{"compound": "HfPtSi2", "space_group": "Pmn21", "method": "PBEsol", "cell volume per atom [Å3/atom]": 15}
{"compound": "Ga2AlAs3", "space_group": "Cc", "method": "GFN1-xTB (tight binding)", "cell volume per atom [Å3/atom]": 23}
{"compound": "Sc2GaN3", "space_group": "Cmc21", "method": "PBEsol", "cell volume per atom [Å3/atom]": 12}
{"compound": "Al3GaP3As", "space_group": "Amm2", "method": "GFN1-xTB (tight binding)", "cell volume per atom [Å3/atom]": 22}